Calculated properties

| Compound | System | Method | Remark | Result |
|---|---|---|---|---|
| interstitial H near the interface of amorphous ZrO2 on amorphous Al2O3 | 2.7 Å into the amorphous Al2O3 from interface 1, bonded to 1 O at charge +1, bonded to 1 Al at charge -1 | HISS | one site in one model; a metastable level in HSE06; the same calculation in HSE06 missed its lab check | transition level above valence band of amorphous ZrO2 (0/-1) 2.93 eV |
| interstitial hydrogen near the interface between amorphous ZrO2 and the underlying amorphous SiO2 | 0.8 Å into the amorphous SiO2 from interface 1, bonded to 1 O at charge +1, bonded to 1 Zr at charge -1 | HISS | one site in one model; a metastable level in HSE06; the H stays a proton, with its electrons on the stack's own atoms; not converged with the cell's size; its depth differs with its charge; the same calculation in HSE06 missed its lab check | transition level above valence band of amorphous ZrO2 (+1/0) 5.32 eV |